First-principles data

## cleavage of the Si–Br bond in the Si(SiH3)3–Br cluster model of halogen-etched silicon by OH⁻ in aqueous solution, no additional explicit waters, 1 M etchant, direct pathway without adduct formation
ωB97M-V/SMD//B3LYP-D4 results
remark: this method missed its lab check; rough, as its top isn't a saddle; with so few waters the barrier may be far off
gas-phase ΔE_el part of the activation Gibbs energy at 25 °C: -87.6 kJ mol⁻¹
implicit solvation term in ΔG‡ (25 °C): 77.3 kJ mol⁻¹
ZPE part of the Gibbs barrier (25 °C): 3.2 kJ mol⁻¹
thermal enthalpy component of the free energy barrier at 25 °C: 1.2 kJ mol⁻¹
entropic component of the activation free energy (−TΔS, 25 °C): 25.0 kJ mol⁻¹

## cleavage of the Si–C bond in Si(OH)3-CH3, a molecular model of low-k organosilicate glass, by the OH⁻ ion in water, 1 explicit waters beyond the reactants, c(etchant) = 1 mol/L, associative
ωB97M-V/SMD//B3LYP-D4 results
remark: this method missed its lab check; B3LYP-D4 and ωB97M-V disagree, so the saddle may be misplaced; with so few waters the barrier may be far off
gas-phase ΔE_el part of the activation Gibbs energy at 25 °C: 75.6 kJ mol⁻¹
implicit solvation term in ΔG‡ (25 °C): 41.7 kJ mol⁻¹
ZPE part of the Gibbs barrier (25 °C): -7.6 kJ mol⁻¹
thermal enthalpy component of the free energy barrier at 25 °C: 0.6 kJ mol⁻¹
entropic component of the activation free energy (−TΔS, 25 °C): -0.8 kJ mol⁻¹